[r2SCAN meta-GGA] Hf2TaVCr8 intermetallic (#115): volume = 13.8 A^3/atom